Calculated properties

| Compound | Case | Method | Remark | Relative energy (polar Pca2_1 film = 0) [meV per formula unit] |
|---|---|---|---|---|
| antipolar orthorhombic (Pbca) Hf0.5Zr0.5O2 with Y on 6.25% of the cation sites and compensating vacancies on 1.56% of the O sites | clamped to the polar phase's (111) plane at -2% biaxial strain, in its own lowest orientation, one quasi-random Hf15Zr15Y2O63 cell | DFT (r2SCAN) | not checked against measurements | -9.8 |
| polar orthorhombic (Pca21) Hf0.5Zr0.5O2 with Ga on 6.25% of the cation sites and compensating vacancies on 1.56% of the O sites | clamped to the polar phase's (111) plane at +1% biaxial strain, in its own lowest orientation, one quasi-random Hf15Zr15Ga2O63 cell | HSE06 on r2SCAN+rVV10 geometries | not checked against measurements | 0.0 |
| polar orthorhombic (Pca21) ZrO2 with Ge on 6.25% of the cation sites | clamped to the polar phase's (111) plane at -2% biaxial strain, in its own lowest orientation, one quasi-random Zr30Ge2O64 cell | r2SCAN+rVV10 | not checked against measurements | -0.6 |
| monoclinic P21/c Hf0.5Zr0.5O2 with 6.25% cation-site La doping and 1.56% of O sites vacant for charge compensation | clamped to the polar phase's (111) plane at +3% biaxial strain, in its own lowest orientation, one quasi-random Hf15Zr15La2O63 cell | DFT (r2SCAN) | not checked against measurements | -32.2 |
| HfO2 in the orthorhombic Pbcn structure with 3.12% Sr on the cation sublattice and 1.56% charge-compensating vacancies on the O sublattice | clamped to the polar phase's (001) plane at -1% biaxial strain, in its own lowest orientation, one quasi-random Hf31SrO63 cell | r2SCAN+rVV10 | not checked against measurements | 71.4 |
| tetragonal (P42/nmc) ZrO2 with Ba on 3.12% of the cation sites and compensating vacancies on 1.56% of the O sites | clamped to the polar phase's (111) plane at +3% biaxial strain, in its own lowest orientation, one quasi-random Zr31BaO63 cell | DFT (PBEsol) | the same calculation in r2SCAN+rVV10 missed its lab check; the tetragonal cell is distorted, and is tetragonal only on average | -6.8 |
| gadolinium-doped ZrO2, antipolar orthorhombic phase (Pbca), 6.25% of cation sites doped, 1.56% of oxygen sites vacant as compensation | clamped to the polar phase's (001) plane at 0% biaxial strain, in its own lowest orientation, one quasi-random Zr30Gd2O63 cell | DFT (LDA) | not checked against measurements | -6.6 |
| polar orthorhombic (Pca21) HfO2 with Ba on 3.12% of the cation sites and compensating vacancies on 1.56% of the O sites | clamped to the polar phase's (111) plane at +3% biaxial strain, in its own lowest orientation, one quasi-random Hf31BaO63 cell | DFT (LDA) | not checked against measurements | 0.0 |